{"formula": "InRhBa", "sg": "P2_1/c, monoclinic", "xc": "r2SCAN meta-GGA", "number of electrons in occupied 5p states per Ba atom": 5.9, "DOS-weighted average of E − EF over occupied Ba 5p states [eV]": -13.73, "number of electrons in occupied 4d states per Rh atom": 8.7, "DOS-weighted average of E − EF over occupied Rh 4d states [eV]": -1.86, "number of electrons in occupied 5s states per In atom": 1.5, "DOS-weighted average of E − EF over occupied In 5s states [eV]": -5.51}